Computed values

Task: estimate the GGA-PBE result for ordered Na0.25Li1.75O (P-43m) (applied [110]–[001] shear of +1.5%).
Answer: elastic strain energy 0.113 meV/atom and shearing stress 0.257 GPa